At the r2SCAN level, NaCu2P in Cmcm shows a mass per unit volume of 4.75 g/cm³, a formation energy with respect to competing phases of 31 meV atom⁻¹, a cohesive energy (E_coh) of 3.35 eV atom⁻¹ and a DOS at the Fermi level of 0.30 per eV per atom.

According to r2SCAN, Sc3In5Sn4 in Pmmm has a volume per atom of 23 Å³/atom.

According to r2SCAN+U, monoclinic CuFeCl4 in C2/c has a mass per unit volume of 3.31 g/cm³ and a formation energy with respect to competing phases of 22 meV atom⁻¹.

According to HSE06, monoclinic Cs2ZrCl4F2 in C2/m has a theoretical Eg^dir of 5.13 eV.